Calculated properties

formula  symmetry  system  method  remark  result
Ru(10-10) with 1.1 Br/nm² on the terrace  -  etch step *RuBr + *Br → RuBr2(g) (the Ru is an adatom, and takes Br from the terrace), lateral cell area of 0.92 nm²  r2SCAN+rVV10  not checked against measurements; a structure isn't fully relaxed; its electronic state is in doubt; r2SCAN+rVV10's magnetism here may be an artefact  reaction energy with the adsorbed products as the final state -0.08 eV
Cu  Fm-3m  cleavage along a (100) plane doped with Pd at Cu sites, 3.92 Pd atoms/nm² (1 per 4 primitive surface cells), charge-neutral supercell, cleaved between atomic layers 1.79 Å apart  RPBE on rescaled r2SCAN geometries  the same calculation in r2SCAN missed its lab check  relaxed ΔW_sep per Pd atom (bulk-to-surface E_seg, negative if embrittling) -0.03 eV; relative change in relaxed work of separation with respect to the pure crystal -0.8 %
solid Y(C15H26NSi)(C4H14NSi2)2 (C15H26NSi has SMILES Cc1c(C)c(C)[c-]([Si](C)(C)N2CCCC2)c1C, C4H14NSi2 has SMILES C[SiH](C)[N-][SiH](C)C)  -  molecular solid, P21/c, 4 f.u. per primitive cell  rev-vdW-DF2  -  density 1.248 g/cm^3; lattice parameter along the unique axis 19.038 Å
a-Ga-Zn-O (cation ratio Ga:Zn = 2:1)  -  Zn atom (bonded to 4 O; to 5 O without the defect; 3.17 Å from the defect) at interstitial H (charge +1; as a hydroxyl; nearest metals Zn at 2.4 Å, Ga at 2.4 Å, Ga at 2.5 Å, Zn at 2.6 Å and Ga at 2.7 Å)  DFT-r2SCAN  such values missed their lab check; a learned potential made the glass  C_Q(⁶⁷Zn) 20.3 MHz; EFG tensor asymmetry 0.66
Sb_Ti defect at a depth of 1.3 Å in Si-terminated C49-TiSi2(021)  -  a < c < b, off-site Sb after relaxation  BEEF-vdW on rescaled rev-vdW-DF2 geometries  the same calculation in rev-vdW-DF2 missed its lab check on pure metals; the real surface would probably be partly covered by its own adatoms  ΔE_sub (Sb from SbH3(g) − 3/2 H2(g), Ti to Ti(s)) 0.97 eV
OH/H-terminated Ge(100)-(2×1) (one of each per dimer, all OH on the same side of the dimer row)  -  N atom (in F2N; bonded to 2 F, and to Ge of the surface) of reacted NF3 (split into F2N (on Ge) and F (on Ge)), at a coverage of 0.78/nm²  r2SCAN ΔSCF on r2SCAN+rVV10 geometries  not checked against measurements; other products may be lower; less sure, as electrons probably drifted into a level that the hole pulls down  N 1s CLS relative to N coordinated to 3 F in an isolated NF3 molecule -7.36 eV; final-state relaxation contribution to the N 1s chemical shift from nitrogen bonded to 3 fluorine atoms in the free NF3 molecule -3.84 eV
ALD surface step Ir(CH2CHCH2)3* + O* → Ir(CH2CHCH2)2(CH2CHCH)* + OH* on Ir(211) with 7.7 nm⁻² of preadsorbed O  -  simulation cell of 1.82 nm² in the surface plane  r2SCAN+rVV10//rev-vdW-DF2  the same calculation in rev-vdW-DF2 missed its lab check on clean surfaces' barriers; a lower path, on which other bonds change too, may exist  activation energy relative to the separately adsorbed reactants 0.70 eV
combined attack of HF and H3O⁺ on a Si(NH2)3-N(CH3)SiH3 cluster representing SiCN with Si–N bond rupture in aqueous medium  -  microsolvated by 3 additional H2O, c(preassociated etchant) = 1 mol/L, associative path  LC-ωPBE-D3(BJ)/SMD//B3LYP-D4  this method missed its lab check; no saddle was found, so a constrained structure stands in for it  Gibbs free energy change at 25 °C from the separated reactants to transition state 1 (Si-O bond-forming step) -36.1 kJ/mol
gaseous CuCl2  -  name: copper dichloride  binary-encounter-Bethe (BEB) theory on G0W0 levels//ωB97X-D3(BJ)  not checked against measurements  k_iz (Maxwellian, T_e = 2 eV) 1.5e-16 m³/s; k_iz (Maxwellian, T_e = 3 eV) 1.5e-15 m³/s; k_iz (Maxwellian, T_e = 5 eV) 1.1e-14 m³/s; k_iz (Maxwellian, T_e = 10 eV) 6.2e-14 m³/s
SiO2 on a 4H-SiC(11-20) substrate  -  Si atom (bonded to 2 O at 1.56 to 1.65 Å, 1 H at 1.81 Å and 1 C at 1.82 Å; 2.2 Å from the defect's centre; 0.8 Å into the amorphous SiO2 from the interface) at an O vacancy (charge +2; 0.6 Å into the amorphous SiO2 from the interface) in a stack  HSE06 ΔSCF  atoms' shifts narrowly missed their lab check; one small model of the interface; the frozen core made Si's shifts 12% too large in test molecules; includes this model's interface dipole  Si 2p CLS vs. the mean BE inside defect-free 4H-SiC 3.24 eV
V_O defect in the interface region of Al2O3 on GaN(0001)  -  Al2O3/GaN interface #1 (Ga-polar, (0001)), 4.8 Å on the amorphous Al2O3 side  DFT-HSE06  one site in one model; one charge is only metastable; includes a wider rearrangement of the stack; the defect moves or rebonds away from this site; a lower structure may be missing; this method missed its lab check  Fermi level position above the GaN VBM where the stable charge state changes between +2 and +1 4.35 eV
a-In-Ga-O (cation ratio In:Ga = 3:1)  -  In atom (bonded to 6 O at 2.05 to 2.31 Å), no defects, quench #7  r2SCAN with semicore states  such values missed their lab check, which had only other elements; a learned potential made the glass  indium-115 quadrupolar coupling C_Q 272 MHz